DFT results

Compound; Space group; Case; Method; Remark; Result; observed
Cu2InGaO4; P-3m1; -; DFT (PBE); doubtful; hole mass (harmonic mean over directions) 3.123 m_e; -
V2NbMoO8; Cmmm; (100) biaxial strain, ε = -1%; DFT (PBE); -; magnetic moment 0.32 μB per atom; -
ordered Si0.5Ge0.5; Imm2; (001) biaxial strain, ε = -2%; DFT (PBE); -; volume 21.4 Å³ per atom; -
AuIn; P4/mmm; ε_[001] = +2%, uniaxial; MACE-MPA-0 (machine-learned potential); -; volume 21.2 Å³ per atom; -
L12 Ni3Mn; Pm-3m; -; DFT-LDA; -; magnetic moment 1.03 μB per atom; saturation moment per atom 1.02 μB (atomically ordered)
HfNb4N5; I4/mmm; at p = 12 GPa; DFT (PBE); -; density of states within about 0.2 eV of the Fermi level 0.365 states/eV per atom; -
CoCuGa3; P3m1; same cell size and shape as CoCuAl3; DFT (PBE); -; resistivity times mean free path, ρλ (along c) 24.91 10⁻¹⁶ Ω m²; -
InGa2P3; I-4m2; (110) biaxial strain, ε = +1.5%; PET-OMat-S (machine-learned potential); -; "energy relative to the unstrained cell 3.513 meV/atom; mean in-plane stress, positive in tension 1.612 GPa"; -
Hf2Cd; I4/mmm; -; rev-vdW-DF2; -; lowest optical phonon at the zone centre (negative if imaginary) 85.16 cm⁻¹; -
FeCo2Pt; P-6m2; same cell size and shape as FeCo2Ni; DFT (PBEsol); -; "resistivity times mean free path, ρλ (mean over directions) 5.449 10⁻¹⁶ Ω m²; resistivity times mean free path, ρλ (in the basal plane) 5.011 10⁻¹⁶ Ω m²; resistivity times mean free path, ρλ (along c) 6.605 10⁻¹⁶ Ω m²"; -
K2WCl6; Fm-3m; -; DFT-LDA; -; density of states within about 0.2 eV of the Fermi level 1.086 states/eV per atom; -
yttrium niobate; Cmmm; at p = 3 GPa; DFT (PBE); -; electron effective mass 0.87 electron masses; -
cubic perovskite SrNbO3; -; -; DFT (PBEsol); -; density of states within about 0.2 eV of the Fermi level 0.240 states/eV per atom; -
YScNb2O8; P2; -; MACE-MPA-0 (machine-learned potential); -; volume 12.7 Å³ per atom; -
SrAl2Si2; P-3m1; -; rSCAN; -; formation energy -0.37 eV per atom; -
ScAlP2; P4/mmm; -; DFT (PBEsol); -; "density of states within about 0.2 eV of the Fermi level 0.178 states/eV per atom; mean Fermi velocity 6.046 10⁵ m/s; shear modulus (Hill average) 56.94 GPa; Young's modulus (Hill average) 143.8 GPa; elastic constant C11 193.1 GPa; elastic constant C12 73.44 GPa"; -
AlB3N4; Imm2; -; DFT-LDA; -; electron effective mass 0.64 electron masses; -
ordered Ga1.5Al0.5O3; Cm; ε_[010] = +0.8%, uniaxial; DFT (PBE); -; "lattice constant a 12.26 Å; lattice constant b 3.064 Å; lattice constant c 5.840 Å; density 5.183 g/cm³; mean distance to the nearest neighbour 1.878 Å; shortest distance from O to its first shell of neighbours 1.855 Å"; -
LaB12Si; P4/mmm; -; DFT (PBEsol); -; volume 10.0 Å³ per atom; -
InAlO3; P6_3/mmc; -; DFT (PBE); without LO-TO splitting; highest zone-center phonon 738 cm⁻¹; -
MoCo; P4/mmm; -; DFT (PBE); doubtful; density of states within about 0.2 eV of the Fermi level 0.616 states/eV per atom; -
hexagonal vanadium diboride; -; ε_[1-100] = -1.6%, uniaxial; WC; -; "density of states within about 0.2 eV of the Fermi level 0.414 states/eV per atom; mean Fermi velocity 4.823 10⁵ m/s"; -
Sr2ZnN2; I4/mmm; (001) biaxial strain, ε = -1%; DFT (PBEsol); -; lowest optical phonon at the zone centre (negative if imaginary) 109.7 cm⁻¹; -
YGaSn; P-62m; -; DFT-LDA; -; density of states within about 0.2 eV of the Fermi level 0.361 states/eV per atom; -